r2SCAN + transition-state theory with r2SCAN vibrations predicts that Zr₄Al₃ (space group P6/mmm, hexagonal) (0.2 at% Al above stoichiometry) (remark: this method missed its lab check on diffusion in compounds; leaves out a mechanism that could be faster; a lower path may exist) has an Ea of Zr net-transport diffusivity (not tracer) at 300 °C, ∥ c of 1.95 eV, a lg D of Zr parallel to c at 100 °C, mass-transport diffusivity rather than tracer diffusivity, D in cm² s⁻¹ of -29.6, a lg D of Zr parallel to c at 300 °C, mass-transport diffusivity rather than tracer diffusivity, D in cm² s⁻¹ of -20.4, a lg D of Zr parallel to c at 400 °C, mass-transport diffusivity rather than tracer diffusivity, D in cm² s⁻¹ of -17.9, a pre-exponential factor of the net-transport (non-tracer) diffusion coefficient of Zr along the c axis of 0.0005 cm²/s and an activation volume ΔV* of the net-transport diffusion coefficient of Zr along c (not the tracer coefficient) of 0.42 atomic volumes. r2SCAN + transition-state theory with r2SCAN vibrations gives ZrAl (space group Cmcm, orthorhombic) (exactly stoichiometric) (remark: this method missed its lab check on diffusion in compounds; a lower path may exist) an Ea of Zr net-transport diffusivity (not tracer) at 300 °C, ∥ c of 4.16 eV, a lg D of Zr parallel to c at 100 °C, mass-transport diffusivity rather than tracer diffusivity, D in cm² s⁻¹ of -57.5, a lg D of Zr parallel to c at 300 °C, mass-transport diffusivity rather than tracer diffusivity, D in cm² s⁻¹ of -37.9, a lg D of Zr parallel to c at 400 °C, mass-transport diffusivity rather than tracer diffusivity, D in cm² s⁻¹ of -32.5, a pre-exponential factor of the net-transport (non-tracer) diffusion coefficient of Zr along the c axis of 0.04 cm²/s and an activation volume ΔV* of the net-transport diffusion coefficient of Zr along c (not the tracer coefficient) of 0.56 atomic volumes. PBEsol + transition-state theory with r2SCAN vibrations predicts that Zr₂Si (space group I4/mcm, tetragonal) (0.2 at% Si above stoichiometry) (remark: the same calculation in r2SCAN missed its lab check on diffusion in compounds; a lower path may exist) has an Arrhenius activation energy of the basal-plane mass-transport diffusion coefficient of Zr (not the tracer coefficient) at 300 °C of 4.70 eV, a log10 D of Zr (D in cm²/s, net transport, not tracer) at 100 °C, perpendicular to the c axis of -64.6, a log10 D of Zr (D in cm²/s, net transport, not tracer) at 300 °C, perpendicular to the c axis of -42.5 and a log10 D of Zr (D in cm²/s, net transport, not tracer) at 400 °C, perpendicular to the c axis of -36.4. RPBE + transition-state theory with r2SCAN vibrations predicts that ZrSi (space group Cmcm, orthorhombic) (0.2 at% Si above stoichiometry) (remark: the same calculation in r2SCAN missed its lab check on diffusion in compounds; a lower path may exist) has an activation energy for net-transport (not tracer) diffusion of Zr along the a axis at 300 °C of 3.07 eV, a log₁₀ of the a-axis Zr diffusivity for net mass transport (not the tracer diffusivity) in cm²/s at 100 °C of -46.9, a log₁₀ of the a-axis Zr diffusivity for net mass transport (not the tracer diffusivity) in cm²/s at 300 °C of -32.5 and a log₁₀ of the a-axis Zr diffusivity for net mass transport (not the tracer diffusivity) in cm²/s at 400 °C of -28.4. PBEsol + transition-state theory with r2SCAN vibrations gives ZrSi₂ (space group Cmcm, orthorhombic) (0.2 at% Zr above stoichiometry) (remark: the same calculation in r2SCAN missed its lab check on diffusion in compounds; a lower path may exist) an activation energy for net-transport (not tracer) diffusion of Zr along the a axis at 300 °C of 2.25 eV, a log₁₀ of the a-axis Zr diffusivity for net mass transport (not the tracer diffusivity) in cm²/s at 100 °C of -34.9, a log₁₀ of the a-axis Zr diffusivity for net mass transport (not the tracer diffusivity) in cm²/s at 300 °C of -24.1 and a log₁₀ of the a-axis Zr diffusivity for net mass transport (not the tracer diffusivity) in cm²/s at 400 °C of -21.2. PBEsol + transition-state theory with r2SCAN vibrations gives Al3Zr (space group I4/mmm) (stoichiometric crystal, D023 structure) (remark: the same calculation in r2SCAN missed its lab check on diffusion in compounds; a lower path may exist) an Arrhenius activation energy of the basal-plane mass-transport diffusion coefficient of Zr (not the tracer coefficient) at 300 °C of 4.31 eV, a log10 D of Zr (D in cm²/s, net transport, not tracer) at 100 °C, perpendicular to the c axis of -59.2, a log10 D of Zr (D in cm²/s, net transport, not tracer) at 300 °C, perpendicular to the c axis of -38.9 and a log10 D of Zr (D in cm²/s, net transport, not tracer) at 400 °C, perpendicular to the c axis of -33.3.